Simulation summary

Task: estimate the PBEsol+SOC result for Co4CuIn (space group No. 216).
Answer: net magnetic moment 1.01 μB/atom